DFT results

formula  case  experimental value  theory  remark  result
tetragonal (P42/nmc) Hf0.5Zr0.5O2 with Al on 12.5% of the cation sites and W on 6.25% of the cation sites  stress-free, one quasi-random Hf13Zr13Al4W2O64 cell  -  r²SCAN+rVV10  not checked against measurements; the tetragonal cell is distorted, and is tetragonal only on average  theoretical E_gap (counting any defect levels) 3.26 eV
Hf0.5Zr0.5O2:Y (Pca2₁, 6.25% cation-site substitution, 1.56% of O sites vacant for charge balance)  (111) epitaxial film, biaxial strain of -2%, alloy modelled by one Hf15Zr15Y2O63 SQS, spatially uniform switching where the spacer layers turn polar and the polar layers turn into spacers  -  HSE06 on r²SCAN+rVV10 geometries  -  theoretical E_gap (at the transition state) 5.16 eV
polar orthorhombic (Pca21) ZrO2 with Mg on 3.12% of the cation sites and compensating vacancies on 1.56% of the O sites  (001) film at +1% biaxial strain, one quasi-random Zr31MgO63 cell, lowest unconstrained path found for polarization reversal in 32 formula units  -  HSE06 on r²SCAN+rVV10 geometries  -  theoretical E_gap (at the transition state) 5.22 eV
AbbA BccB-stacked parallel InSe bilayer  P⊥ = 2 GPa, sites bottom → top, anions uppercase  -  rev-vdW-DF2  not checked against measurements  theoretical E_gap 0.84 eV
magnesium- and silicon-codoped wurtzite Al0.75Sc0.25N, with 8.33% and 8.33% of cation sites occupied, respectively  fully relaxed Al28Sc12Si4Mg4N48 supercell, one special quasi-random structure  -  HSE06  this method missed its lab check  theoretical E_gap (counting any defect levels) 4.03 eV
polar orthorhombic (Pca21) HfO2 with Sc on 6.25% of the cation sites and compensating vacancies on 1.56% of the O sites  stress-free, one quasi-random Hf30Sc2O63 cell, uniform polarization reversal with the polar and spacer layers swapping roles  -  HSE06 on r²SCAN+rVV10 geometries  another path to the same state is lower  theoretical E_gap (at the transition state) 5.39 eV
CdCl2-type NiI2  -  optical gap = 1.25 eV (charge-transfer gap)  rev-vdW-DF2  open d shells are described poorly without a U; on a k-mesh that can miss the band edges  theoretical E_gap 0.29 eV
w-Al0.67Sc0.33N with Mg at 18.8% of the metal sites and charge-balancing vacancies at 6.25% of the N sites  fully relaxed Al23Sc16Mg9N45 supercell, one special quasi-random structure  -  HSE06 on r²SCAN+rVV10 geometries  this method missed its lab check  theoretical E_gap (counting any defect levels) 2.21 eV